{"formula": "S + Pd system (two neutral atoms in free space)", "case": "ΔE = E_pair − ΣE_atom, lowest electronic state identified", "xc": "scalar-relativistic PBE0", "remark": "not checked against measurements", "interaction energy (2 Å apart) [eV]": -2.646}
{"formula": "thermal ALD of MoSi2 on Si-terminated tetragonal MoSi2(112) from Mo((CH3)3CN)2(N(CH3)2)2, then SiH4", "case": "doses: 10 Pa for 2 s then 100 Pa for 10 s, with 5 s purges", "xc": "a mean-field microkinetic model on optB88-vdW//rev-vdW-DF2 (worse than guessing on published processes)", "remark": "this model missed its lab check; growth from the precursor alone may be false; the model has no sink for the precursor's carbon, so any that stays limits growth; saturation is unsure, as dense layers rebuild the surface; no growth of MoSi2, with solid Si3N4 favoured; that may be false, as this functional puts deposition too far uphill; not yet steady", "net Mo growth per cycle (100 °C) [atoms/nm²]": 0.00, "net Si growth per cycle (100 °C) [atoms/nm²]": 0.0057, "net Mo growth per cycle (200 °C) [atoms/nm²]": 0.0083, "net Si growth per cycle (200 °C) [atoms/nm²]": 0.017, "net Mo growth per cycle (300 °C) [atoms/nm²]": 0.0083, "net Si growth per cycle (300 °C) [atoms/nm²]": 0.017}